Within PBE0-D3(BJ)/SMD//B3LYP-D4, the aqueous oxidation of the Si-H bond of SiH(SiH3)2-H (a cluster model of silicon) by H2O2 with F⁻ (stepwise oxidation mechanism, with 3 additional explicit waters, etchant as a preformed complex at 1 M) (remark: this method missed its lab check; the change with temperature is unreliable) is found to have a log10 of the reaction rate per bond in 1/s from the Eyring equation at 80 °C with the preassociated etchant complex at 1 M of -4.5.

Within HSE06, Ga on Al's site in α-Al2O3 (R-3c) (charge -1, spin 1/2, about C3 symmetry, nucleus: Al with 6 O at 1.85 to 1.99 Å, 4.92 Å from the atom with the most spin, mean of 3 alike) (remark: this charge is never the stable one; the isotropic part lacks core polarization) is found to have an isotropic component of the aluminum-27 hyperfine interaction of 5.44 MHz and a b(²⁷Al) = (A∥ − A_iso)/2 of 0.19 MHz.

Within rev-vdW-DF2, one Ta atom on free-standing monolayer 1H-NbS2 with two S vacancies, one in each face and as close as they can be (where it lands, in a periodic sheet of 46 atoms) is found to have an adatom-side work function of 5.79 eV.

Within rev-vdW-DF2, gaseous C18H40Cl2N2Si4 (from the crystal with space group P21/c, 2 formula units per primitive cell) is found to have a μ of 0.26 D, a mean Si–Cl bond distance of 2.099 Å, a mean Si–C bond distance of 1.882 Å, a mean Si–N bond distance of 1.741 Å and a mean Si-Si bond length of 2.509 Å.

Ba-substituted perovskite SrTiO₃ (4 Ba on Sr sites per 8 formula units) (one quasi-random cell, (001) film at -2% biaxial strain, space group P42mc) was studied in HSE06 on r²SCAN+rVV10 geometries (remark: not checked against measurements; for one orientation of the dopants), where its computed VBM–CBM gap equals 3.43 eV.

the reaction Rh(acac)3* → Rh(CH3C(O)CHC(CH2)O)(acac)2* + H* on Rh(111) precovered with 1.3 acac per nm² (1.57 nm² cell, acac: acetylacetonate) was studied in harmonic transition-state theory on RPBE//rev-vdW-DF2 (remark: may be too fast, as any rise to the separated fragments isn't counted; the reactant is unbound in this method, so this means little), where its log10 of the rate constant of the forward reaction in s⁻¹ at 200 °C equals 8.7, its log10 of the rate constant of the forward reaction in s⁻¹ at 300 °C equals 9.4 and its log10 of the rate constant of the forward reaction in s⁻¹ at 400 °C equals 10.0.

Within transition-state theory on optB88-vdW//r²SCAN+rVV10, the reaction HfCp(NMe2)3 → C11H22HfN3* + H* (by C-H scission; HfCp(NMe2)3 = (cyclopentadienyl)tris(dimethylamido)hafnium) on Ru(0001) with 1 ML of H in fcc hollow sites (in-plane cell area 1.01 nm², pressure of the gas 10 Pa) (remark: r2SCAN+rVV10 missed its lab check on sticking probabilities; a lower, reacted state exists; another reaction may be faster) is found to have an Arrhenius activation energy Ea with the adsorbed state as initial state, T = 250 °C of 1.21 eV, a log10 of the rate constant from the adsorbed state in s⁻¹ at 250 °C of 1.6, a log10 kr (reverse reaction, kr in s⁻¹) at 250 °C of 10.6 and a log10 of the reaction probability at 250 °C of -7.7.

Within r²SCAN, the 12 O atoms (those within 4 Å of the defect) at interstitial H (charge -1; as H on metal; nearest metals In at 1.8 Å, In at 2.1 Å, In at 3.1 Å, In at 3.5 Å and In at 3.7 Å) in a-In-Ga-O (cation ratio In:Ga = 3:1) (remark: not checked against measurements; a learned potential made the glass; usually not the lowest form at this charge; without the cell's charged background, about 0.2 eV higher per unit of positive charge) is found to have a mean initial-state chemical shift in O 1s binding energy with respect to the same sites in the defect-free host of -0.22 eV.

Within r²SCAN, vacant O site near the boundary between non-crystalline SiO₂ and non-crystalline InGaZnO₄ (model 2) (6.4 Å into the amorphous InGaZnO4 from interface 2, total charge 0, reaction: the O vacancy + H2 → 2 H on its cations) (remark: one path at one site in one model; not checked against measurements) is found to have an energy of the transition state with respect to the neutral site plus free H₂ of 1.64 eV and a final-state energy relative to the isolated neutral site and gas-phase H₂ of 0.43 eV.

The reaction Zn(CH3)2(g) → ZnCH3* + CH3* (dissociative adsorption; ZnCH3 goes to the Ga atom and CH3 to the As atom) at the two atoms of one dimer (bare Ga and bare As) on clean GaAs(001) with α-type c(4×4) reconstruction (central dimer of the block, 1.28 nm² surface cell) was studied in RPBE//r²SCAN+rVV10 (remark: r2SCAN+rVV10 missed its lab check on barriers; a barrierless path may exist; a lower path may exist), where its activation barrier from the adsorbed state equals 0.80 eV, its TS energy vs. separated reactants equals 1.18 eV, its Ea,rev (from an intermediate) equals 1.49 eV and its overall kinetic barrier (largest cumulative energy climb between any state and a later one) equals 1.18 eV.

Within PBEsol, Al₀.₆₇Sc₀.₃₃N with 8.33% cation-site Y doping in the layered-hexagonal (h-BN-type) phase, layers held planar (lattice-matched in plane to wurtzite (0001), biaxially strained by 0%, one SQS supercell (Al₂₈Sc₁₆Y₄N₄₈)) (remark: not checked against measurements) is found to have an energy relative to the wz film of 179.2 meV per formula unit.

gaseous La(iPr-amd)3 (iPr-amd: N,N'-diisopropylacetamidinato) was studied in PBE0-D3(BJ), where its μ equals 1.03 D, its orbital energy of the HOMO equals -5.43 eV, its computed ε_LUMO − ε_HOMO equals 5.13 eV, its ZPE correction to the electronic energy equals 1917.7 kJ mol⁻¹, its S°_298 equals 1006 J/(mol K) and its harmonic wavenumber of the most intense infrared absorption equals 1568 cm⁻¹.